First-principles data

r²SCAN predicts that HfTiMoPd [P4mm] has a N(E) within ~0.4 eV of EF of 0.667 states/eV per atom.